Calculated properties

At the DFT-r2SCAN level, Y3Ag2Ga9 (Immm) shows a density of 6.97 g/cc, a formation energy with respect to competing phases of 16 meV/atom, an atomization energy per atom of 3.61 eV/atom and a density of states at the Fermi energy of 0.41 per eV per atom.
According to r2SCAN+rVV10, Ba<sub>4</sub>Hf<sub>3</sub>O<sub>10</sub> (I4/mmm) has a volume of 15.3 Å3/atom.
According to r2SCAN+rVV10, K<sub>2</sub>As<sub>2</sub>P (Fmmm) has a volume of 29.9 Å3/atom.
At the HSE06, of the electrons alone, at long wavelengths level, AgZn<sub>2</sub>InS<sub>4</sub> (I-42m) shows a birefringence Δn of 0.019 and a refractive index n of 2.344.
At the r2SCANh level, Ag<sub>2</sub>HgGeTe<sub>3</sub>S (P1) shows a theoretical band-gap energy of 0.87 eV.
According to Boltzmann equation in the hybrid HSE06, Cu<sub>2</sub>SnSe<sub>2</sub>S (Cmc2<sub>1</sub>) (temperature: 300) has an average κ<sub>L</sub> at 300 K (HSE06, BTE) of 5.10 W/m·K, a phonon thermal conductivity κ<sub>ph</sub> in the direction where it is lowest, from the Boltzmann equation with HSE06 at 300 K of 4.73 W/m·K, an anisotropy factor κ<sub>lat</sub>(max)/κ<sub>lat</sub>(min) at T = 300 K from the BTE with the HSE06 hybrid functional of 1.20, a mean frequency-normalised phonon linewidth at 300 K from HSE06 Boltzmann transport of 3.95 % and a coherence (tunnelling) conductivity normalised to total κ<sub>L</sub> at 300 K (HSE06 + BTE) of 2.34 %.
According to DFT-HSE06, BiRhTe (P2<sub>1</sub>3) has a ΔH<sub>f</sub> of -0.57 eV/atom.
According to r2SCAN+rVV10, Ga<sub>2</sub>AlAs<sub>3</sub> (I-4m2) has a theoretical band-gap energy of 1.43 eV.
According to r2SCAN, from the Fermi surface, C14 HfAl<sub>2</sub> has a ⟨ω<sub>p</sub>⟩ of 2.14 eV.
According to DFT-r2SCAN, Ba<sub>4</sub>Ta<sub>2</sub>O<sub>9</sub> (P321) (temperature: 300) has a phonon thermal conductivity along the c axis at 300 K from r2SCAN Boltzmann transport calculations of 1.54 W/m·K and a κ<sub>L</sub>(isotopically pure)/κ<sub>L</sub>(natural) − 1 (r2SCAN, 300 K) of 0.71 %.
According to B3LYP, PbTi<sub>2</sub>O<sub>6</sub> (P-31m) has a ΔH<sub>f</sub> of -2.48 eV/atom.
When PdAsSe (kalungaite, Pa-3) is measured, the density is 7.59 g/cm³ (calculated from X-ray cell, natural mineral). According to DFT-PBEsol, PdAsSe (P2<sub>1</sub>3) has a density of 7.70 g/cc, a formation energy with respect to competing phases of -42 meV/atom and a density of states at the Fermi energy of 0.49 per eV per atom.